At the DFT (r2SCAN) level, magnesium acetylide (P4_2/mnm, No. 136) (biaxially strained by +1.6% in the (110) plane, cell otherwise fixed) shows a strain energy of 4.030 meV per atom and an average in-plane normal stress (+ tensile, − compressive) of 3.036 GPa.

At the PET-OMat-S (machine-learned potential) level, SrCaO2 (R-3m, No. 166) (-1.5% isotropic strain within the (11-20) plane) shows a strain energy of 4.576 meV per atom and an average in-plane normal stress (+ tensile, − compressive) of -3.105 GPa.

According to PET-OMat-S (machine-learned potential), Ba2BiNbO6 (R-3, No. 148) (biaxially strained by +2% in the (0001) plane, cell otherwise fixed) has a strain energy of 11.22 meV per atom and an average in-plane normal stress (+ tensile, − compressive) of 5.230 GPa.

At the DFT (PBEsol) level, TlScF6 (R-3, No. 148) (+2.4% [0001] uniaxial strain) shows a strain energy of 0.825 meV per atom and a uniaxial tensile stress (negative in compression) of 0.746 GPa.

At the PET-OMAD-S+D3(BJ) (machine-learned potential) level, MgCd3S4 (P3m1, No. 156) (-1.5% [0001] uniaxial strain) shows a strain energy of 0.991 meV per atom and a uniaxial tensile stress (negative in compression) of -0.880 GPa.

According to rev-vdW-DF2, fluorite-type SrCl2 (Fm-3m) (-0.8% uniaxial strain along [110]) has a strain energy of 0.191 meV per atom and a uniaxial tensile stress (negative in compression) of -0.259 GPa.

According to DFT (r2SCAN), GaPOS3 (P1, No. 1) (-2.4% [001] uniaxial strain) has a strain energy of 1.224 meV per atom and a uniaxial tensile stress (negative in compression) of -0.757 GPa.

At the MACE-MPA-0 (machine-learned potential) level, MgHg3S4 (P3m1) (+2.25% shear strain between [1-100] and [0001]) shows a strain energy of 0.495 meV per atom and a shear stress of 0.271 GPa.

At the SevenNet-0 (machine-learned potential) level, LaYMo2N6 (Amm2, No. 38) (-2.25% isotropic strain within the (010) plane) shows a strain energy of 6.143 meV per atom and an average in-plane normal stress (+ tensile, − compressive) of -2.965 GPa.

At the PET-OMat-S (machine-learned potential) level, Lu2BiAsO8 (C2, No. 5) (biaxially strained by +2.4% in the (001) plane, cell otherwise fixed) shows a strain energy of 13.03 meV per atom and an average in-plane normal stress (+ tensile, − compressive) of 6.529 GPa.

At the DFT-LDA level, C40 chromium disilicide (-1.5% isotropic strain within the (0001) plane) shows a strain energy of 7.938 meV per atom and an average in-plane normal stress (+ tensile, − compressive) of -7.633 GPa.

At the DFT-LDA level, MgZn2S3 (P3m1, No. 156) (+0.5% isotropic strain within the (0001) plane) shows a strain energy of 0.447 meV per atom and an average in-plane normal stress (+ tensile, − compressive) of 0.720 GPa.